First-principles data

formula & space group & theory & result \\
\hline
TiIrPt2 & P4/mmm & DFT (r2SCAN) & calculated band gap 0.00 eV \\
Cs2F6NaNi & No. 12 & r2SCAN+U & net moment 0.10 μB/atom \\